Calculations on barium diselenide (I4/mmm) with r²SCAN yield a conduction-band effective mass of 1.02 mₑ.
With GGA-PBEsol, we obtain for 8H-SiC (P63mc) a conduction-band effective mass of 0.38 mₑ. Measurements on SiC (6H, P63mc) find an electron mass of 0.61 m_e.
Calculations on high quartz (silica) with WC yield a conduction-band effective mass of 0.68 mₑ. Experimentally, SiO2 (amorphous) has an electron mass of 0.5 m_e (film, tunnelling effective mass, thermally grown thin oxide, Fowler-Nordheim tunnelling).
Calculations on Al6P5As (P3m1) with PBE+D3 yield a conduction-band effective mass of 0.33 mₑ.
With GGA-PBEsol, we obtain for ordered Cs0.5Rb0.5Cl0.5I0.5 (P4mm) (-1.2% biaxial strain in the (001) plane) a conduction-band effective mass of 0.38 mₑ.
With GGA-PBEsol, we obtain for Pb3ZrTi2O9 (Pm) (+1.5% shear strain between [100] and [010]) (remark: doubtful) a conduction-band effective mass of 0.96 mₑ.
With WC, we obtain for Ba3SrZr2O8 (Amm2) (+3% uniaxial strain along [001]) (remark: doubtful) a conduction-band effective mass of 0.53 mₑ.
With GLLB-SC, we obtain for HfPtS4 (P2/m) a conduction-band effective mass of 0.41 mₑ.
Calculations on bismuth stannate (Fd-3m) (on the lattice of Bi2Ru2O7) with r²SCAN yield a conduction-band effective mass of 0.39 mₑ.
With GGA-PBEsol, we obtain for ordered YIn0.5Ga0.5O3 (P-6m2) a conduction-band effective mass of 0.38 mₑ.
With GGA-PBEsol, we obtain for double perovskite Ca2TiSiO6 (+3% biaxial strain in the (001) plane) a conduction-band effective mass of 1.04 mₑ.
With mBJ, we obtain for rhombohedral bismuth ferrite (R3c) (+2.4% biaxial strain in the (0001) plane) a conduction-band effective mass of 3.99 mₑ.
With GGA-PBE, we obtain for ordered CaMg0.5Zn1.5O3 (R3) (-3% biaxial strain in the (0001) plane, other dimensions held) a conduction-band effective mass of 0.27 mₑ.
With r²SCAN, we obtain for ordered Mg0.5Cd0.5Sn0.5Ge0.5O3 (R3) (-1% uniaxial strain along [1-100]) a conduction-band effective mass of 0.26 mₑ.
With GGA-PBEsol, we obtain for In3GaAl2N6 (P3m1) (+2.4% biaxial strain in the (11-20) plane, other dimensions held) a conduction-band effective mass of 0.08 mₑ.
With GGA-PBEsol, we obtain for BiSbO4 (Cmmm) (remark: doubtful) a conduction-band effective mass of 0.37 mₑ.